* low-density amorphous InGaZnO4 (5.53 g/cm³), O atom (bonded to 3 Ga; 3.75 Å from the defect) at interstitial H (charge -1; as H on metal; nearest metals Zn at 1.7 Å, In at 1.9 Å, Ga at 3.1 Å, Ga at 3.4 Å and Zn at 3.4 Å): r²SCAN (remark: such values missed their lab check; a learned potential made the glass; usually not the lowest form at this charge) nuclear quadrupole coupling constant C_Q of ¹⁷O 4.69 MHz, quadrupolar asymmetry parameter η_Q 0.41